First-principles data

At the hybrid DFT (HSE06) level, LaY$_2$Al$_3$O$_9$ (#8) shows an average distance from the Al site to its 6 nearest neighbors of 2.178 Å.

At the DFT (r2SCAN) level, Ta$_2$NbW$_5$ (#65) shows an incompressibility of 271 GPa.

At the r2SCAN+D3(BJ) level, SnGe3P4 (R-3m) shows a heat of formation of 0.04 eV per atom.

At the DFT (PBEsol) level, Au$_2$HgSiS$_2$Se$_2$ (#42) shows a crystal density of 7.565 g cm⁻³, an average nearest-neighbor distance of 2.317 Å, a cell length a of 8.005 Å, a lattice parameter b of 8.310 Å, a length of lattice vector c of 11.15 Å and an average distance from the Au site to its 4 nearest neighbors of 2.521 Å.

At the DFT (r2SCAN) level, Ag$_3$NbSe$_2$Te$_2$ (#42) (remark: doubtful) shows a hole effective mass m$_h$* harmonically averaged over directions of 0.536 m₀.

At the DFT (r2SCAN) level, Nb$_2$AlW$_{12}$ (#87) (+3% [110]/[001] shear strain) shows an average nearest-neighbor distance of 2.703 Å, a minimum first-shell coordination distance d$_{min}$ of Nb of 2.725 Å and a maximum first-shell bond length around niobium of 3.235 Å.

According to GLLB-SC, NaCu$_2$VS$_4$ (#111) (under uniaxial strain of +2.4% in the [110] direction) (remark: doubtful) has a hole effective mass m$_h$* harmonically averaged over directions of 0.808 m₀.

According to PET-OMat-S+D3(BJ) (machine-learned potential), RbAlS$_2$ (#15) has a VRH shear modulus G of 8.22 GPa, an E$_{Hill}$ of 21.66 GPa, a total energy with respect to the Immm structure of -19.09 meV atom⁻¹, a Poisson's ratio from the Hill-averaged bulk and shear moduli of 0.317, a polycrystalline longitudinal elastic wave velocity v$_l$ of 3.394 km/s and a polycrystalline transverse sound velocity of 1.756 km/s.

At the DFT (r2SCAN) level, YHf$_2$Al$_4$ (#139) ((001) plane strained biaxially by +1.6%) shows a strain perpendicular to the (001) plane of -1.091 %.

According to DFT (r2SCAN), Ag3HfF7 (Cm) (remark: doubtful) has a hole effective mass m$_h$* harmonically averaged over directions of 6.343 m₀.

At the HSE12s level, c-TiS$_2$ (+1.12% [001]/[110] shear strain) shows a theoretical direct gap E$_g$,dir of 0.285 eV.

According to DFT (PBEsol), Mn2Fe3Ni2 (I4mm) (remark: doubtful) has a volume per atom of 10.4 A^3/atom.

At the hybrid DFT (HSE06) level, Mg$_2$Pb$_5$S$_5$Se$_2$ (#8) shows a theoretical E$_{gap}$ of 1.10 eV.

According to PET-OMat-S (machine-learned potential), NiW (#221) has a volume per atom of 13.5 A^3/atom.

According to r2SCAN+D3(BJ), C12H8AgN5S3 (C2, No. 5) has a heat of formation of 0.14 eV per atom.

At the GW (G₀W₀@PBEsol) level, ordered Ba$_{0.5}$Ca$_{0.5}$AgTeF (#99) (same cell size and shape as BaSrAg$_2$Te$_2$F$_2$) shows a theoretical direct gap E$_g$,dir of 2.047 eV.